First-principles data

crystal  symmetry  system  theory  result
Ca1 O6 Sn1 Te1  P312  -  G0W0 with the Bethe-Salpeter equation (from r2SCAN)  G0W0-BSE energy of the first direct exciton 4.92 eV; computed exciton binding energy included in the optical gap 0.78 eV
Ga1 Na1 Te2  I4/mcm  -  DD-RSH-CAM with spin-orbit coupling  computed band-gap energy 1.0 eV
TaNb3Ga2C2  P3m1  -  r2SCAN  B<sub>0</sub> 193 GPa
orthorhombic Mo<sub>2</sub>C  -  -  anisotropic Eliashberg theory in r2SCAN  anisotropic Migdal–Eliashberg critical temperature T<sub>c</sub> (r²SCAN, SOC-corrected where applicable) 6.5 K
Hf2 O1  Pnnm  (201)-oriented surface  r2SCAN  vacuum work function 3.1 eV
Ag2 O3 S1  P2<sub>1</sub>/c  (001)-oriented surface  r2SCAN  surface energy γ 0.4 J m-2
Al2 S1 Se2  Cc  wavelength: 193, thickness: 2000, diameter: 80, bias: 5, gap: HSE06, bands: semilocal  HSE06, with r2SCAN's spin-orbit correction  computed absorber energy bandgap (E<sub>g</sub>) in the photodiode 3.67 eV
HgBi2  P-3m1  -  r2SCAN+rVV10  minimum plasma frequency over all directions 4.44 eV; max. eigenvalue of the ω<sub>p</sub> tensor 5.19 eV; ω<sub>p</sub> (E ∥ a) 4.44 eV; plasma frequency for light polarized along b 4.44 eV; c-axis plasma energy ħω_p 5.19 eV; root-mean-square band velocity at E<sub>F</sub> 9.97 10⁵ m/s
HgIn4Te3  C2/m  -  r2SCAN  shear modulus G 10 GPa; elastic modulus 26 GPa
LiNb2Te4  P3m1  -  r2SCAN+rVV10  density 6.39 g/cm³; decomposition energy ΔE<sub>d</sub> (compound minus competing phases) 68 meV/atom; cohesive energy of the solid 4.22 eV per atom; total DOS at the Fermi energy 0.56 per eV per atom
olivine-type CaMnGeO<sub>4</sub>  -  -  r2SCAN+U  density 4.08 g/cm³; decomposition energy ΔE<sub>d</sub> (compound minus competing phases) -16 meV/atom
Hf1 Te4  P4/mcc  -  rev-vdW-DF2  volume per atom 31 A^3/atom